Simulation summary

compound; symmetry; theory; formation energy [eV per atom]
orthorhombic Ga3In2N5; Imm2; HSE06 hybrid DFT; -0.25